Computed values

Sr₆SnPbO₂ (Fm-3m) was studied in HSE06 (remark: doubtful: it includes the strain energy of another functional's geometry), where its energy of mixing from Sr3PbO and Sr3SnO in the Pm-3m structure equals 0.163 meV/atom.